Simulation summary

Compound & Space group & System & Functional & Input band gap at the HSE06 level (below zero for overlapping bands) [eV] \\
\hline
cubic K$_{3}$SbTe$_{3}$ & P2$_{1}$3, #198 & temperature: 600, bands: hse06, doping: 21 & r²SCAN's bands fitted to HSE06's (without spin-orbit coupling) & 2.40 \\